[PBEsol] HfTi3Si2Ge2 (Fmmm) (remark: doubtful: it includes the strain energy of another functional's geometry): energy of mixing from Ti2SiGe and Hf2SiGe in the Pmmm structure = 18.41 meV/atom